orthorhombic titanium disilicide (TiSi₂) (Fddd), phosphorus trapped by the titanium vacancy; RPBE on rescaled r2SCAN geometries (remark: not checked against measurements; the lowest interstitial has a host atom off its site, which may take a high barrier to reach; in the undisturbed crystal it would dissolve less, bind to vacancies more strongly and perhaps move faster); log10 of the vacancies per host atom needed to trap half of the P (100 °C) -27.5; log10 of the vacancies per host atom needed to trap half of the P (400 °C) -15.3; log10 of the vacancies per host atom needed to trap half of the P (800 °C) -9.6
cubic zirconium mononitride (ZrN) (Fm-3m), phosphorus trapped by the nitrogen vacancy; r2SCAN+rVV10 on rescaled r2SCAN geometries (remark: not checked against measurements); log10 of the vacancies per host atom needed to trap half of the P (100 °C) -78.7; log10 of the vacancies per host atom needed to trap half of the P (400 °C) -43.4; log10 of the vacancies per host atom needed to trap half of the P (800 °C) -27.0
NiSi (Pnma), P trapped at a vacancy of Ni; PBEsol on rescaled r2SCAN geometries (remark: not checked against measurements; the lowest interstitial has a host atom off its site, which may take a high barrier to reach; in the undisturbed crystal it would dissolve less, bind to vacancies much more strongly and perhaps move faster); log10 of the vacancies per host atom needed to trap half of the P (100 °C) -27.0; log10 of the vacancies per host atom needed to trap half of the P (400 °C) -15.0; log10 of the vacancies per host atom needed to trap half of the P (800 °C) -9.5
orthorhombic dinickel silicide (Ni₂Si) (Pnma), phosphorus trapped by the silicon vacancy; r2SCAN (remark: not checked against measurements; the lowest interstitial has a host atom off its site, which may take a high barrier to reach; in the undisturbed crystal it would dissolve less, bind to vacancies more strongly and perhaps move faster); log10 of the vacancies per host atom needed to trap half of the P (100 °C) -68.0; log10 of the vacancies per host atom needed to trap half of the P (400 °C) -38.0; log10 of the vacancies per host atom needed to trap half of the P (800 °C) -24.1
TaN (P-62m), P trapped at a vacancy of N; RPBE on rescaled r2SCAN geometries (remark: not checked against measurements; the small cell strains the interstitial, raising its energy); log10 of the vacancies per host atom needed to trap half of the P (100 °C) -50.1; log10 of the vacancies per host atom needed to trap half of the P (400 °C) -27.6; log10 of the vacancies per host atom needed to trap half of the P (800 °C) -17.2